hybrid DFT (HSE06) gives the N-vacancy pair (NO–VIn) in cubic In2O3 (charge 0, spin 1, on the In site with 6 O at a mean 2.19 Å, about C1 symmetry, nucleus: In with 5 O at 2.12 to 2.16 Å, 3.42 Å from the atom with the most spin) (remark: the isotropic part lacks core polarization) an isotropic hyperfine coupling constant a_iso for ¹¹⁵In of 24.7 MHz and a ¹¹⁵In dipolar hyperfine coupling T (A∥ = A_iso + 2T) of 3.18 MHz.
hybrid DFT (HSE06) predicts that the P-P pair (PIn–PIn) in zinc-blende InP (charge +1, spin 1/2, about C1 symmetry, nucleus: In with 4 P at 2.54 to 2.59 Å, 6.42 Å from the atom with the most spin) (remark: this charge is never the stable one; the isotropic part lacks core polarization) has an isotropic hyperfine coupling constant a_iso for ¹¹⁵In of 179 MHz and a ¹¹⁵In dipolar hyperfine coupling T (A∥ = A_iso + 2T) of 8.66 MHz.